formula & symmetry & theory & cell volume per atom [Å³ per atom] \\
\hline
rhombohedral ordered Ga$_{0.2}$Al$_{0.8}$N & R3m, No. 160 & r2SCAN+rVV10 & 10.6 \\
NaLaGd$_{6}$Zr$_{2}$N$_{10}$ & P$\bar{6}$m2 & DFT-r2SCAN & 14.9 \\
CsSc4Ir12Be2Ge2 & I4/mmm & DFT-r2SCAN & 16.9 \\
orthorhombic ScNi$_3$Cu$_2$ intermetallic & Cmmm, No. 65 & DFT-r2SCAN & 12.9 \\